formula	symmetry	system	theory	result
Cu2 Hg1 S1 Si1 Te3	Cm	Ga-for-Hg substitution (GaHg), substitution level 1/4	DFT-LDA	energy of substitution 0.1 eV
ordered CuGa0.5Al0.5Se2	I-42m	Cd-for-Al substitution (CdAl), substitution level 1/5	r2SCAN meta-GGA	lattice parameter along the a axis 5.571 Å; unit cell dimension c 11.32 Å; average nearest-neighbor distance at the 4-coordinate dopant site 2.621 Å; lattice volume change on a per-atom basis 1.285 %
Br5 Cl1 Cs2 Ir1	I4mm	neutral Cs vacancy (VCs), calculated in a cell of 36 atoms	DFT-LDA	N(E) within ~0.4 eV of E_F 0.869 states/eV per atom; spin polarisation of the electronic states near the Fermi level -23.46 %; M_tot per cell 4.842 μB; largest local magnetic moment (spin contribution) 0.616 μB
ordered SnTe0.75Se0.25	Pm-3m	-	HISS	computed band-gap energy 0.0 eV